Calculated properties

[r2SCAN+rVV10] BuSH adsorbed on amorphous HfO2 with 6.7 OH per nm², coverage 0.84 per nm², intact (remark: one small patch, and a learned potential made the glass): shortest bond from adsorbate S to surface Hf = 2.99 Å, largest change in S-C bond length on adsorption = 0.011 Å